Simulation summary

Within GGA-PBEsol, Ta2Au6Al in C2/m (compare: mixture) is found to have a volume in PBEsol of 16.72 Å³ per atom and a formation energy in PBEsol of -0.197 eV per atom. Within r2SCAN meta-GGA, TiPd in Pnma is found to have a density of 8.22 g/cm³, an energy above competing phases of 33 meV/atom, a cohesive energy of 4.91 eV/atom and a states at Fermi level of 0.70 per eV per atom. Mg6V2O9 in P-31m was studied in HSE06 hybrid DFT, where its formation energy equals -2.76 eV per atom. Within r²SCAN+rVV10, Hg2GeTe4 (0 0 1) in I-4 is found to have a surface energy of 0.33 J/m². B11 TiAg was studied in r2SCAN meta-GGA, where its density equals 7.66 g/cm³, its energy above competing phases equals 24 meV/atom, its cohesive energy equals 3.81 eV/atom and its states at Fermi level equals 0.56 per eV per atom. Within DD-RSH-CAM with spin-orbit coupling, Na2ScInSe4 in P2/m is found to have a theoretical band gap of 1.80 eV. Nd2IrAg in P21/m was studied in r2SCAN meta-GGA, where its density equals 9.85 g/cm³, its energy above competing phases equals -5 meV/atom and its states at Fermi level equals 0.69 per eV per atom. Within r2SCAN meta-GGA, the (10-11) surface of ThSi3N in P-3m1 (remark: may be polar) is found to have a surface energy of 1.25 J/m². Within r2SCAN meta-GGA, La4SnBiON (1 2 0) in Pmn2_1 is found to have an adsorption energy of whole NH3 in r2SCAN of -0.92 eV. NiIn6Hf(BO3)8 in R-3 was studied in r2SCAN meta-GGA, where its bulk modulus equals 173 GPa. Within r2SCAN meta-GGA, YCoSi in Pnma is found to have a formation energy of -0.66 eV per atom. MnGa14SiAs16 in Cm was studied in HSE06 hybrid DFT, where its theoretical band gap equals 1.22 eV. HfNbGe in P63/mmc was studied in r2SCAN meta-GGA, where its shear modulus equals 25 GPa and its Young's modulus equals 71 GPa. zinc metagermanate ilmenite was studied in r²SCAN+U, scaled to measurement, where its energy of Mn²⁺'s emission from r2SCAN+U equals 1.88 eV. Al2SiO5 (1 1 0) in Pnnm was studied in r2SCAN meta-GGA, where its surface energy equals 0.82 J/m². RbScO2 in P6_3/mmc was studied in r2SCAN meta-GGA, where its shear modulus equals 63 GPa and its Young's modulus equals 158 GPa. samarium orthoborate (0 1 1) in Pnma was studied in r2SCAN meta-GGA, where its surface energy equals 0.94 J/m². Within r²SCAN+rVV10, Cd3S2Cl2 in R-3m is found to have a formation energy of -1.04 eV per atom. Within HSE06, as a correction to r²SCAN+rVV10, RaCu2TiS4 (10-10) in P3_121 (remark: about 1.2 eV more on a face of like energy) is found to have an ionisation energy by HSE06 of 4.53 eV and an electron affinity by HSE06 at the most stable face of 2.31 eV. Mg17Hg12 in I-43m was studied in r2SCAN meta-GGA, where its theoretical band gap equals 0.00 eV. MgCd2ZnSe4 in I-4 was studied in DD-r²SCANH with spin-orbit coupling, where its theoretical band gap equals 2.56 eV. Within r2SCAN meta-GGA, Co3Ni (1 0 0) in Pmma (slab: large) is found to have an adsorption energy of H2O by r2SCAN of -0.43 eV, an adsorption energy of NH3 by r2SCAN of -0.84 eV and an adsorption energy of H2O less that of NH3 by r2SCAN of 0.41 eV. Within HSE06 hybrid DFT, Bi3SbTe6 in P2_1/m is found to have a theoretical band gap of 0.95 eV. Within r²SCAN+rVV10, FrCdAs in P4/nmm is found to have a volume of 32.1 Å³ per atom.